* C2H4(a) → CH2CH(a) + H(a) on the Ru(0001) facet: harmonic transition-state theory on r2SCAN+rVV10//rev-vdW-DF2 (remark: the same calculation in rev-vdW-DF2 missed its lab check on barriers) log10 of the forward rate constant in s⁻¹ (200 °C) 11.3, log10 of the forward rate constant in s⁻¹ (300 °C) 11.6, log10 of the forward rate constant in s⁻¹ (400 °C) 11.9, log10 of the backward rate constant in s⁻¹ (300 °C, per site at unit coverages) 7.6, log10 of the reaction probability per collision from the gas (300 °C) 0.0
* the reaction SiCl* + H* → HCl* + Si* on Cu(111): harmonic transition-state theory on optB88-vdW//rev-vdW-DF2 (remark: the same calculation in rev-vdW-DF2 missed its lab check on barriers; only an estimate, as no saddle converged) log10 of the forward rate constant in s⁻¹ (200 °C, per site at unit coverages) -1.8, log10 of the forward rate constant in s⁻¹ (300 °C, per site at unit coverages) 0.8, log10 of the forward rate constant in s⁻¹ (400 °C, per site at unit coverages) 2.7, log10 of the backward rate constant in s⁻¹ (300 °C, per site at unit coverages) 10.7
* the reaction hfac* + H2O* → Hhfac* + OH* on Ir(111), Hhfac: hexafluoroacetylacetone (enol), hfac: hexafluoroacetylacetonate: harmonic transition-state theory on optB88-vdW//rev-vdW-DF2 (remark: the same calculation in rev-vdW-DF2 missed its lab check on barriers; a lower minimum lies just before the saddle) log10 of the forward rate constant in s⁻¹ (200 °C, per site at unit coverages) 9.1, log10 of the forward rate constant in s⁻¹ (300 °C, per site at unit coverages) 9.5, log10 of the forward rate constant in s⁻¹ (400 °C, per site at unit coverages) 9.8
* *MoOCl4 → *MoCl4 + *O on Mo(110) predosed with hydrogen to 10.7 atoms nm⁻², 1.12 nm² cell: harmonic transition-state theory on RPBE//rev-vdW-DF2 (remark: an adsorbed state may be short-lived; it may split as it lands; the layer rearranges into a higher form than its reference, and a lower one may exist; no saddle, as the path falls straight to the products; may be too fast, as any rise to the separated fragments isn't counted) log10 of the forward rate constant in s⁻¹ (200 °C) 10.3, log10 of the forward rate constant in s⁻¹ (300 °C) 10.7, log10 of the forward rate constant in s⁻¹ (400 °C) 10.9
* reaction TiCpCl3* + H* → TiCl3* + CpH* on Si-terminated C54-TiSi2(111): harmonic transition-state theory on rev-vdW-DF2 (remark: this method missed its lab check on barriers; the path may rise further; only an estimate, as no saddle converged) log10 of the forward rate constant in s⁻¹ (200 °C, per site at unit coverages) -7.7, log10 of the forward rate constant in s⁻¹ (300 °C, per site at unit coverages) -4.2, log10 of the forward rate constant in s⁻¹ (400 °C, per site at unit coverages) -1.7, log10 of the backward rate constant in s⁻¹ (300 °C, per site at unit coverages) -0.4
* *CH2CH → *CH2C + *H on RuAl(100) (Al-terminated): harmonic transition-state theory on rev-vdW-DF2 (remark: this method missed its lab check on barriers) log10 of the forward rate constant in s⁻¹ (200 °C) 2.7, log10 of the forward rate constant in s⁻¹ (300 °C) 4.3, log10 of the forward rate constant in s⁻¹ (400 °C) 5.4, log10 of the backward rate constant in s⁻¹ (300 °C, per site at unit coverages) 10.5
* the reaction SiBrI* → SiI* + Br* on Si-terminated tetragonal MoSi2(112): harmonic transition-state theory on r2SCAN+rVV10//rev-vdW-DF2 (remark: the same calculation in rev-vdW-DF2 missed its lab check on barriers) log10 of the forward rate constant in s⁻¹ (200 °C) 10.0, log10 of the forward rate constant in s⁻¹ (300 °C) 10.4, log10 of the forward rate constant in s⁻¹ (400 °C) 10.7
* reaction Rh(cod)(Cp)* → Rh(cyclo[CH2CH2CHCHCH2CHCHCH])(Cp)* + H* on Rh(211), cod: 1,5-cyclooctadiene: harmonic transition-state theory on optB88-vdW//rev-vdW-DF2 (remark: the same calculation in rev-vdW-DF2 missed its lab check on barriers) log10 of the forward rate constant in s⁻¹ (200 °C) 8.8, log10 of the forward rate constant in s⁻¹ (300 °C) 9.5, log10 of the forward rate constant in s⁻¹ (400 °C) 10.1, log10 of the backward rate constant in s⁻¹ (300 °C, per site at unit coverages) -1.9, log10 of the reaction probability per collision from the gas (300 °C) 0.0